| compound | system | functional | remark | result |
|---|---|---|---|---|
| substitutional Cu on a Ru site at the metastable RuAl(110)/O-terminated α-quartz SiO2(0001) coincidence interface | Ru-site substitutional solute 0.7 Å off the interface plane, 1 solute per 1.26 nm², 10:6 surface-cell ratio, 0° in-plane rotation, SiO2 under 1.1% and -1% strain | DFT (r2SCAN) | not checked against measurements; an idealized interface, with no sites tried inside the SiO2; the partner has distorted; the clean interface may be only metastable; the host has moments that may be an artifact; the interface was relaxed in a higher electronic state | energy of the segregated solute minus that of the solute on a substitutional site in bulk RuAl -0.25 eV |
| polar-oriented Al0.25Ga0.75N with Si3N4 overlayers | N atom (bonded to 4 Si at 1.78 to 1.96 Å; 2.1 Å from the defect's centre; 4.1 Å into the amorphous Si3N4 from the interface at the N face (000-1) of Al0.25Ga0.75N) at an N vacancy (charge +3; 4.0 Å into the amorphous Si3N4 from the interface at the N face (000-1) of Al0.25Ga0.75N) in a stack | HSE06 ΔSCF | atoms' shifts narrowly missed their lab check; one small model of the interface | N 1s binding energy shift with respect to the same atom without the defect 2.80 eV |